Simulation summary

## BaCaTi2O6 (P4/mmm), +1% biaxial strain in the (001) plane
HSE06+D3(BJ) results
computed band gap Eg: 3.28 eV

## LaYLu2O6 (R32, no. 155)
HSE06@PBE results
computed band gap Eg: 5.86 eV

## SnSi2Ge3 (Cc, no. 9), +1.5% biaxial strain in the (001) plane, other dimensions held
DFT (PBEsol) results
remark: doubtful: the gap is so narrow that the bands may be crossed or inverted
computed band gap Eg: 0.14 eV

## K2AgGaF6 (Fm-3m, no. 225)
PBE+D3(BJ) results
computed band gap Eg: 2.14 eV

## Zn4TeSSe2 (Pm)
HSE06@PBE results
computed band gap Eg: 1.63 eV

## WMoSe6 (P21, no. 4)
DFT-LDA results
computed band gap Eg: 0.00 eV

## GaAl5As6 (Pmm2, no. 25), -3% biaxial strain in the (001) plane
HSE06@PBE results
computed band gap Eg: 1.86 eV

## 3C-SiC (F-43m), +2% biaxial strain in the (111) plane, other dimensions held
DFT-LDA results
computed band gap Eg: 1.23 eV
observed: unstrained SiC (β (cubic, 3C), F-43m): band gap 2.3 eV